BiTaSe4 (space group No. 187), +1.5% biaxial strain in the (0001) plane, other dimensions held | WC | DOS within ~0.2 eV of E_F: 0.776 states/eV per atom
AuBiSe2 (space group No. 166) | PET-OMat-S (machine-learned potential) | E_form: -0.12 eV/atom
HfTi2Nb2N5 (space group No. 160) | LAK (remark: doubtful: it includes the strain energy of another functional's geometry) | E_form: -1.51 eV/atom
SbCl3 (space group No. 173) | HSE06 | calculated bandgap energy: 4.15 eV